Within r2SCAN+rVV10, Mg2TeSe (I-42d, No. 122) is found to have a net spin moment of 0.00 μB per atom. AuAl2TiS5 (P3m1, No. 156) was studied in r2SCAN+rVV10 (remark: the magnetic order is undecided), where its net spin moment equals 0.09 μB per atom. Within DFT-HSE06, CrTi2O6 (P42/mnm, No. 136) (remark: the magnetic order is undecided) is found to have a net spin moment of 0.22 μB per atom. AgBiTeSe (Pnma, No. 62) was studied in r2SCAN+rVV10, where its net spin moment equals 0.00 μB per atom. Al2O2(CO3) (P21/c, No. 14) was studied in r2SCAN+rVV10, where its net spin moment equals 0.00 μB per atom. Within DFT-PBEsol, TcMn4Os5 (P4/mmm, No. 123) is found to have a net spin moment of 0.00 μB per atom. SrLa2Te4 (I-42d, No. 122) was studied in DFT-r2SCAN, where its net spin moment equals 0.00 μB per atom. Within r2SCAN+rVV10, MgZnNiPtS4 (P1, No. 1) is found to have a net spin moment of 0.00 μB per atom. Within DFT-r2SCAN, Co3Si5 (Cmcm, No. 63) is found to have a net spin moment of 0.00 μB per atom. Ti6Al2N (I4/mmm) was studied in DFT-r2SCAN (remark: the magnetic order is undecided), where its net spin moment equals 0.08 μB per atom. Within r2SCAN+U+rVV10, SnVO2 (P1, No. 1) is found to have a net spin moment of 0.06 μB per atom. Within r2SCAN+rVV10, TaCo3CuAs4 (Pm, No. 6) (remark: the magnetic order is undecided) is found to have a net spin moment of 0.07 μB per atom. Within r2SCAN+U, W4B6O15 (R3, No. 146) is found to have a net spin moment of 0.00 μB per atom. Within DFT-r2SCAN, Li5Rh3O8 (R-3m) is found to have a net spin moment of 0.00 μB per atom. Within DFT-r2SCAN, NaBa3Sc2InAs2O5 (I-4m2, No. 119) is found to have a net spin moment of 0.00 μB per atom. MnFe2O4 (P3m1, No. 156) was studied in r2SCAN+U, where its net spin moment equals 0.00 μB per atom. When MnFe2O4 (spinel, Fd-3m) is measured, the saturation moment per atom is 0.714 μB. Within r2SCAN+rVV10, SrCaThTe4 (P2/m, No. 10) is found to have a net spin moment of 0.00 μB per atom. Within DFT-r2SCAN, YFe3Co2 (P6/mmm, No. 191) is found to have a net spin moment of 1.80 μB per atom. Zr(CO3)2 (P21/c, No. 14) was studied in r2SCAN+rVV10, where its net spin moment equals 0.00 μB per atom. BiSi2Se6 (P63/mcm, No. 193) was studied in r2SCAN+rVV10, where its net spin moment equals 0.00 μB per atom. Within DFT-r2SCAN, YNb3C3 (Cm) is found to have a net spin moment of 0.00 μB per atom. HfTa2W4 (P63/mmc, No. 194) was studied in DFT-r2SCAN, where its net spin moment equals 0.00 μB per atom. Na2OsF7 (C2/m, No. 12) was studied in DFT-r2SCAN, where its net spin moment equals 0.00 μB per atom. Within DFT-r2SCAN, TcFe2B (I-4) is found to have a net spin moment of 1.27 μB per atom. NbCo3P2 (Pm) was studied in r2SCAN+rVV10, where its net spin moment equals 0.29 μB per atom. SrFe5OsO11 (Pnma, No. 62) was studied in r2SCAN+U, where its net spin moment equals 0.67 μB per atom. CsCuCoF6 (C2/c) was studied in r2SCAN+U, where its net spin moment equals 0.00 μB per atom. BaMnTaO5 (P-1, No. 2) was studied in r2SCAN+U (remark: the magnetic order is undecided), where its net spin moment equals 0.25 μB per atom. Within r2SCAN+rVV10, Sr2ZrSe4 (P21/c, No. 14) is found to have a net spin moment of 0.00 μB per atom. LaTiAs2 (P3) was studied in r2SCAN+rVV10, where its net spin moment equals 0.00 μB per atom. La3ScGe3 (C2/c) was studied in DFT-r2SCAN, where its net spin moment equals 0.00 μB per atom. Within DFT-r2SCAN, Ta2Nb2C3 (C2/m, No. 12) is found to have a net spin moment of 0.00 μB per atom.